Computed values

Q: What does HSE06 hybrid DFT give for ZnSc2O in #160?
A: The density of states within about 0.2 eV of the Fermi level is 0.526 states/eV per atom and the mean Fermi velocity is 3.417 10⁵ m/s.

Q: What does rVV10 give for TiZrSnC in #186?
A: The density of states within about 0.2 eV of the Fermi level is 0.468 states/eV per atom.

Task: estimate the SCAN result for BaCaPtAl in #160.
Answer: density of states within about 0.2 eV of the Fermi level 0.947 states/eV per atom and mean Fermi velocity 3.433 10⁵ m/s

Task: estimate the HSE06 hybrid DFT result for Sn3Te2Se in #155.
Answer: density of states within about 0.2 eV of the Fermi level 0.287 states/eV per atom

Q: What does HSE06 hybrid DFT give for Hf2RuPd in #225?
A: The density of states within about 0.2 eV of the Fermi level is 0.555 states/eV per atom and the mean Fermi velocity is 5.656 10⁵ m/s.

Task: estimate the SCAN result for SrRu2GeAs in #107.
Answer: density of states within about 0.2 eV of the Fermi level 0.493 states/eV per atom

Measurements on unstrained Fe3Pt (ordered fcc, Pm-3m) find an ordered moment of 2.7 μB (for Fe).
Q: What does r²SCAN+SOC give for L12 Fe3Pt in Pm-3m (+3% biaxial strain in the (111) plane)?
A: The density of states within about 0.2 eV of the Fermi level is 0.617 states/eV per atom, the largest spin moment on one atom is 3.068 μB and the largest orbital moment on one atom, in size is 0.080 μB.

Task: estimate the r2SCAN meta-GGA result for TiVGe2Si2 in #5 (on the lattice of TiNbGe2Si2).
Answer: density of states within about 0.2 eV of the Fermi level 0.396 states/eV per atom, Drude plasma energy (mean over directions) 3.614 eV and resistivity times mean free path, ρλ (mean over directions) 20.10 10⁻¹⁶ Ω m²

Task: estimate the MS-B86bl result for CaPtP in P63/mmc.
Answer: density of states within about 0.2 eV of the Fermi level 0.450 states/eV per atom

Task: estimate the optB88-vdW result for Rh4SiP in #166.
Answer: density of states within about 0.2 eV of the Fermi level 0.501 states/eV per atom

Q: What does mBEEF give for CsZn4BiAs2 in #123?
A: The density of states within about 0.2 eV of the Fermi level is 0.143 states/eV per atom.

Task: estimate the HSE06 hybrid DFT result for Mg3Sc4Ta in P4/mmm.
Answer: density of states within about 0.2 eV of the Fermi level 0.626 states/eV per atom

Q: What does r2SCAN meta-GGA give for MnCoP4 in #10 (on the lattice of MnRuP4)?
A: The density of states within about 0.2 eV of the Fermi level is 0.175 states/eV per atom, the spin polarisation near the Fermi level is -51.12 % and the largest spin moment on one atom is 0.821 μB.

Q: What does MS-PBEl give for BaHfBi2 in #166 (-2% biaxial strain in the (0001) plane)?
A: The density of states within about 0.2 eV of the Fermi level is 0.245 states/eV per atom, the mean Fermi velocity is 6.289 10⁵ m/s, the energy relative to the unstrained cell is 5.785 meV/atom and the mean in-plane stress, positive in tension is -1.298 GPa.

Task: estimate the r²SCAN+rVV10 result for TaWAu8 in #65.
Answer: density of states within about 0.2 eV of the Fermi level 0.407 states/eV per atom

Q: What does BLYP give for BaCaAu2Bi2 in #164 (on the lattice of BaCaAu2Sb2)?
A: The density of states within about 0.2 eV of the Fermi level is 0.117 states/eV per atom.

Task: estimate the MS-B86bl result for MgAuAgIn in #216 (on the lattice of MgIrAgIn).
Answer: density of states within about 0.2 eV of the Fermi level 0.203 states/eV per atom and mean Fermi velocity 14.03 10⁵ m/s

Q: What does DFT (PBEsol) give for CoNiAg in #44 (on the lattice of CoNiCu)?
A: The density of states within about 0.2 eV of the Fermi level is 1.231 states/eV per atom, the mean Fermi velocity is 2.393 10⁵ m/s, the spin polarisation near the Fermi level is -77.04 % and the largest spin moment on one atom is 1.596 μB.

Q: What does HSE06 hybrid DFT give for Ir5CuAl4 in #123?
A: The density of states within about 0.2 eV of the Fermi level is 0.172 states/eV per atom.

Q: What does HSE06 hybrid DFT give for hexagonal tricobalt nitride (-0.75% uniaxial strain along [0001])?
A: The density of states within about 0.2 eV of the Fermi level is 0.219 states/eV per atom, the spin polarisation near the Fermi level is -82.91 % and the largest spin moment on one atom is 2.145 μB.

Task: estimate the SCAN+rVV10 result for CsKGa2Pb2 in P4mm (remark: doubtful).
Answer: density of states within about 0.2 eV of the Fermi level 0.343 states/eV per atom

Q: What does DFT-LDA give for TaTiCo6 in #123?
A: The density of states within about 0.2 eV of the Fermi level is 1.124 states/eV per atom.

Q: What does r²SCAN+SOC give for Mo3In in #223?
A: The density of states within about 0.2 eV of the Fermi level is 0.510 states/eV per atom.

Task: estimate the DFT-LDA result for WRh in #129 (on the lattice of WAg).
Answer: density of states within about 0.2 eV of the Fermi level 0.979 states/eV per atom

Q: What does AM05 give for 1T-titanium disulfide?
A: The density of states within about 0.2 eV of the Fermi level is 0.163 states/eV per atom and the mean Fermi velocity is 2.733 10⁵ m/s.

Task: estimate the HSEsol result for Ca2AuAg in Fm-3m.
Answer: density of states within about 0.2 eV of the Fermi level 0.672 states/eV per atom and mean Fermi velocity 6.889 10⁵ m/s

Task: estimate the HSE06 hybrid DFT result for Pb2CGe in #115.
Answer: density of states within about 0.2 eV of the Fermi level 0.172 states/eV per atom

Task: estimate the HSE06 hybrid DFT result for ScRhCu2 in P4/mmm.
Answer: density of states within about 0.2 eV of the Fermi level 0.151 states/eV per atom

Q: What does MS-B86bl give for L12 ZrPt3 in #221?
A: The density of states within about 0.2 eV of the Fermi level is 0.128 states/eV per atom.

Q: What does SG4 give for In3Se2S2 in #12 (-4.5% biaxial strain in the (001) plane, other dimensions held)?
A: The density of states within about 0.2 eV of the Fermi level is 0.177 states/eV per atom.

Q: What does HSE06 hybrid DFT give for MgRhSi in #189?
A: The density of states within about 0.2 eV of the Fermi level is 0.271 states/eV per atom.

Task: estimate the r²SCAN+SOC result for Pd2Au2Sn in I4/mmm (on the lattice of Pd2Au2Al).
Answer: density of states within about 0.2 eV of the Fermi level 0.327 states/eV per atom